Calculated properties

Zr$_{7}$Ir$_{3}$ (P6$_{3}$mc)
functional: r²SCAN
crystallographic density D$_{x}$: 9.52 g cm⁻³
E$_{hull}$ (compound itself excluded from the hull): 28 meV atom⁻¹
E$_{coh}$: 6.78 eV/atom
DOS at the Fermi level: 0.85 per eV per atom

CrCoSi (Pnma)
functional: r2SCAN, at 300 K with vibrations
vibrationally corrected r²SCAN volume at 300 K: 12.09 Å3/atom

CoGa$_{2}$Al$_{6}$ (P-62m)
functional: r²SCAN
bulk modulus B$_{0}$: 87 GPa

Er$_{2}$Si$_{2}$O$_{7}$ (C2/m)
functional: r²SCAN
ΔH$_{f}$: -3.55 eV/atom

Tl6TeO12 (R-3)
functional: r2SCAN+rVV10
ΔH$_{f}$: -0.96 eV/atom

ordered GaSb$_{0.75}$P$_{0.25}$ (I-42m)
functional: r2SCAN+rVV10
shear modulus of elasticity: 39 GPa
tensile modulus: 97 GPa

BaZnSbF (P4/nmm), (201) facet
functional: r2SCAN+rVV10
surface energy: 0.66 J/m²

LaSc$_{3}$TiS$_{8}$ (R-3m)
functional: a learned potential, at 300 K with vibrations, on a structure that the potential relaxed and DFT didn't
MLIP atomic volume at 300 K with phonon contributions: 23.10 Å3/atom